Computed values

plasma-free ALD of Mo metal on Mo(110) by successive pulses of Mo(CO)6, O2 and NH3, doses: 10 Pa for 2 s then 100 Pa for 10 s then 100 Pa for 10 s, with 5 s purges
functional: a mean-field microkinetic model on r2SCAN+rVV10//rev-vdW-DF2 (worse than guessing on published processes)
remark: this model missed its lab check; the model has no sink for the precursor's carbon, so any that stays limits growth; saturation is unsure, as dense layers rebuild the surface; unlimited, CVD-like growth from an endless supply of gas, with solid MoO2 favoured
net Mo deposition per ALD cycle at 200 °C: 10 atoms/nm²

reaction CCC* → C2* + C* on Si-terminated TiSi(210) (axes b < c < a)
functional: harmonic transition-state theory on r2SCAN+rVV10//rev-vdW-DF2
remark: the same calculation in rev-vdW-DF2 missed its lab check on barriers; the surface itself rearranges
log10(k1/s⁻¹), forward step, T = 200 °C: -9.3
log10(k1/s⁻¹), forward step, T = 300 °C: -5.4
log10(k1/s⁻¹), forward step, T = 400 °C: -2.6
base-10 logarithm of the per-site reverse rate constant in s⁻¹ at 300 °C and unit coverages: 1.9